First-principles data

Within DFT (r2SCAN), Bi1 I4 La1 O4 Pr2 (P4mm, no. 99) is found to have a bulk modulus of 24 GPa. orthorhombic Sb$_2$O$_3$ (Pccn, no. 56) was studied in DFT (r2SCAN), where its net moment equals 0.00 μB per atom. Mg3 S2 Se1 (Cc, no. 9) was studied in r2SCANh, where its net moment equals 0.00 μB per atom. Within DFT (r2SCAN), Be1 Ca1 O2 (I-42d, no. 122) is found to have a shear modulus of 57 GPa and a Young's modulus of 149 GPa. As1 In4 Sb3 (P-43m, no. 215) was studied in r2SCAN+rVV10, where its bulk modulus equals 49 GPa. Within DFT (r2SCAN), Ca1 Na1 Si1 Te3 (C2/m, no. 12) is found to have a bulk modulus of 22 GPa. Within DFT (r2SCAN), Mo3Ge2N2 (P-6m2) is found to have a volume of 12.7 Å³ per atom. Within DFT (r2SCAN), C2 O1 Pb2 Ti4 (P-3m1, no. 164) is found to have an energy of formation of -1.10 eV per atom. Within hybrid DFT (HSE06), Al2 Cu1 F2 Li3 O4 (P-3m1, no. 164) is found to have a theoretical band gap of 3.30 eV. Sr2Ac4O5S3 (R-3m) was studied in DFT (r2SCAN), where its energy of formation equals -3.20 eV per atom. Within DFT (r2SCAN), N6 Rb1 Sc2 Ti3 (P6$_3$/mmc, no. 194) is found to have a bulk modulus of 188 GPa. Within DFT (r2SCAN), Al6 Os4 Si1 Zn1 (P4mm, no. 99) is found to have a bulk modulus of 209 GPa. Within DFT (r2SCAN), ilmenite CdTiO$_3$ is found to have an electron self-trapping energy of 0.23 eV and a depth of the self-trapped electron's level of 0.83 eV. Within DFT (r2SCAN), Ta4Co2N (Fd-3m) is found to have a density of 14.75 g/cm³, an energy above competing phases of -33 meV/atom, a cohesive energy of 7.18 eV/atom and a states at Fermi level of 0.49 per eV per atom. K3CuTe2 (R-3c) was studied in r2SCAN+rVV10, where its density equals 3.04 g/cm³, its energy above competing phases equals 58 meV/atom and its cohesive energy equals 2.88 eV/atom. Within DFT (r2SCAN), As2 Mg1 Zn2(10-12) surface (P-3m1, no. 164) is found to have a surface energy of 0.58 J/m². Within DFT (r2SCAN), As2 Co5 Fe1 Mg2 (P4/mbm, no. 127) is found to have a theoretical band gap of 0.00 eV. Within r2SCAN+rVV10, Cd1 Cu2 Mg3 Rh2 Sb4(10-1) surface (Pm, no. 6) is found to have a surface energy of 1.17 J/m². cubic perovskite BaSnO$_3$ was studied in DFT (PBEsol), where its net moment equals 0.00 μB per atom. Within the study of doping limits (r2SCAN, against HSE06's band edges), As2 Ca1 In2 (P6$_3$/mmc, no. 194) is found to have a p-type doping limit above the valence-band top of -1.18 eV and a n-type doping limit below the conduction-band bottom of -0.26 eV. Within DFT (r2SCAN), N32 Si15 Tc1 (R-3, no. 148) is found to have a density of 4.48 g/cm³, an energy above competing phases of 417 meV/atom and a cohesive energy of 5.31 eV/atom. Within r2SCAN+rVV10, Al3 N4 Y1 (Cm, no. 8) is found to have a density of 3.86 g/cm³, an energy above competing phases of 282 meV/atom and a cohesive energy of 5.83 eV/atom. Within DFT (r2SCAN), Cs1 Ir3 Pr5 Ru9 Sb2 Si10 (Pmm2, no. 25) is found to have a mean surface energy of the equilibrium shape of 0.69 J/m², a share of the equilibrium shape on its main form of face of 74 %, a flatness of the equilibrium shape of 5.69, an elongation of the equilibrium shape of 1, a sphericity of the equilibrium shape of 0.58 and a formation energy of a 5 nm particle of -0.708 eV per atom. In1 Mo1 Nb1 O7 (P2$_1$/m, no. 11) was studied in DD-r2SCANH with spin-orbit coupling, where its theoretical band gap equals 3.80 eV.